Simulation summary

| formula | symmetry | system | experiment | functional | VBM depth below vacuum [eV] |
|---|---|---|---|---|---|
| (010) NiNbO4 surface | #13 | 10.9 Å film | - | r2SCAN | 7.96 |
| (111) diamond cubic Si surface | - | 15.8 Å film, hydrogen-capped | - | PBE | 4.76 |
| (11-20) ordered Ga0.6Al0.4As0.4Sb0.6 surface | #160 | 8.5 Å film | - | PBE | 4.80 |
| sudovikovite (PtSe2) | - | freestanding sheet, 2 layers | - | LDA | 4.95 |
| (0001) Li3Bi surface | #194 | 12.7 Å film | Li3Bi (Fm-3m): ionisation energy 3.6 eV (photoemissive threshold) | PBE+D3(BJ) | 2.89 |
| B4N3P | Cm | (010) surface, 4.1 Å film | - | PBE | 5.84 |
| (11-20) Al3PAs2 surface | #156 | 4.0 Å film | - | PBE | 5.76 |
| (110) ordered Ge0.5Si0.5O2 surface | #109 | 4.3 Å film | - | PBEsol | 8.70 |
| (111) antifluorite Mg2Sn surface | #225 | 3.9 Å film | - | optB88-vdW | 3.21 |
| (010) Bi3SbSeTe5 surface | #8 | 8.6 Å film | - | PBE+D3 | 4.97 |
| hexagonal diamond (C) | - | (10-10) slab, 4.4 Å film, hydrogen-capped | - | revPBE | 3.50 |
| (100) ordered Sn0.2Ge0.8 surface | #12 | 6.1 Å film, hydrogen-capped | - | r2SCAN | 4.95 |